Calculated properties

Cd2ZnS2Te (Imm2) was studied in SG4, where its effective mass of electrons equals 0.09 m₀.

The (010) surface plane of Ga5NPAs3 (Cm) (film 5.7 angstroms in thickness) was studied in GGA-PBEsol, where its calculated minimum vertical band gap equals 0.745 eV.

Within SOGGA, a (10-10)-oriented film of titanium cobalt germanide (TiCoGe) (ca. 10 Å thick, in the ordered crystal's own setting) is found to have a mean density of states in a window of roughly ±0.2 eV centred on EF of 1.094 states/eV per atom.

Neutral antisite Au on the Pt sublattice in intermetallic Ba6Pt2Au (P-31m) (27-atom cell, chemical potentials of the pure elements) was studied in HSE06 hybrid DFT (remark: doubtful: it includes the strain energy of another functional's geometry), where its formation enthalpy equals 0.8 eV.

Within r2SCAN meta-GGA, the (10-10) surface plane of intermetallic LuAgSn (P63mc) (film 8.0 angstroms in thickness) is found to have a calculated electronic band gap of 0.0 eV.

Within r2SCAN meta-GGA, the (100) surface plane of titanium vanadium arsenide (TiVAs) (P4/nmm) (film 10.6 angstroms in thickness) is found to have an average distance from each atom to its closest neighbor of 2.530 angstrom, a separation of the film's two opposite outermost atomic planes of 9.172 angstrom and a shortest interatomic contact of 2.447 angstrom.

The (10-10) surface plane of intermetallic VCu2 (P6/mmm) (film 7.2 angstroms in thickness) was studied in rev-vdW-DF2, where its mean density of states in a window of roughly ±0.2 eV centred on EF equals 0.984 states/eV per atom.

The (100) surface plane of yttrium nickel phosphide (YNiP2) (I-4m2) (film 3.8 angstroms in thickness) was studied in r²SCAN+rVV10, where its surface energy equals 1.5 J m-2.